Calculated properties

wurtzite aluminum nitride, Au on the Al site, charge +1, spin 3/2, about C3v symmetry, nucleus: N with 3 Al at 1.89 to 1.91 Å and 1 Au at 2.11 Å, 2.11 Å from the atom with the most spin, mean of 3 alike by r2SCAN on HSE06 geometries (remark: in a test radical the isotropic part was over 25% off the all-electron value) → ¹⁴N isotropic hyperfine coupling constant 10.0 MHz, ¹⁴N anisotropic hyperfine constant b (A∥ = a + 2b) 5.76 MHz